DFT results

* pristine RuAl(110), surface Ru atom (bonded to H, 6 Al and 4 Ru, and to C and Hf of the adsorbate; 0.2 Å above the adsorbate-free surface's top heavy atom) beside reacted HfCp(NMe2)3 (split into C11H22HfN3 (on Al and Ru) and H (on Ru)), coverage 1.00 per nm²: RPBE ΔSCF on r2SCAN+rVV10 geometries (remark: its lab check passed, but had no case like this; other products may be lower) ΔBE(Ru 3d5/2) vs. the substrate peak 0.69 eV